First-principles data

HSE03 run on (110) IrNiCu₄ surface in P4/mmm, No. 123, slab thickness = 9.2 Å finished: work function = 4.9 eV
r2SCAN+SOC run on BaPt2CuGa4 in R-3m, (10-10) surface, 3.7 Å film finished: work function = 4.1 eV
HISS run on Pt₅In, (010)-oriented film, film thickness ~8 Å, {110}-oriented with respect to the parent cubic axes, Rh in place of the outermost Pt (remark: doubtful) finished: work function = 4.2 eV
hybrid DFT (HSE06) run on Sc6PtTe2 in P-62m, (10-10) surface, 13.4 Å film finished: work function = 3.3 eV
DFT (r2SCAN) run on (110) NiCuAl surface in I4mm, No. 107, slab thickness = 8.2 Å finished: work function = 4.9 eV
HSE12s+SOC run on Au3GaSn in P21/m, (010) surface, 6.3 Å film finished: work function = 4.6 eV
MS-B86bl run on (10-10) LaRuZn surface in P-62m, No. 189, slab thickness = 18.0 Å finished: work function = 2.7 eV
r2SCAN+rVV10 run on Ni₃B (trinickel boride) in I-4, No. 82, (100) slab, slab thickness = 8.3 Å finished: work function = 4.9 eV
DFT (r2SCAN) run on YScIr in Pnma, (001) surface, 4.3 Å film finished: work function = 2.7 eV
DFT (LDA) run on WMoS3Se, Sb substituting for Se in a sheet, 1 in 6 (remark: doubtful) finished: work function = 5.6 eV
TASK run on (11-20) ZrNiGe surface in P6₃mc, No. 186, slab thickness = 8.1 Å (remark: doubtful) finished: work function = 3.5 eV
vdW-DF2 run on Hf₂ZrTaSe₈ in Pm, No. 6, free-standing 2D crystal, layer count 2 finished: work function = 5.3 eV
HISS run on Pd₃AuSn, (001)-oriented film, ~9 Å thick, indexed on the ordered crystal's axes finished: work function = 5.0 eV
hybrid DFT (HSE06) run on Ba2O in P4/nmm, (100) surface, 7.6 Å film finished: work function = 2.1 eV
r2SCAN+SOC run on (010) La₄RuIr surface in Cmmm, No. 65, slab thickness = 14.2 Å finished: work function = 2.7 eV
MVS run on (100) RhPt₈Pd₂ surface in C2/m, No. 12, slab thickness = 20.3 Å finished: work function = 4.8 eV